Calculated properties

Q: What does r²SCAN on HSE06 geometries give for Al on Si's site next to B on C's site in 4H-SiC (P63mc) (4H polytype, charge +1, spin 1/2, on the hexagonal site of Si and the quasi-cubic site of C, about Cs symmetry, nucleus: Si with 3 C at 1.87 to 1.90 Å and 1 B at 1.93 Å, 1.93 Å from the atom with the most spin) (remark: this charge is never the stable one; probably depends on the cell's size; a mean over unlike nuclei or directions; the isotropic part lacks core polarization)?
A: The ²⁹Si isotropic hf coupling (Axx + Ayy + Azz)/3 is 11.8 MHz and the A_dip(²⁹Si) (A∥ = A_iso + 2A_dip) is 0.52 MHz.